TiReTe4 in P-6m2 / optB88-vdW / D(E) averaged from about 0.2 eV below to about 0.2 eV above E_F: 0.700 states/eV per atom
InAgTe2 in P-42_1m, (100)-plane biaxial strain: +3% / PBE (remark: doubtful) / D(E) averaged from about 0.2 eV below to about 0.2 eV above E_F: 0.313 states/eV per atom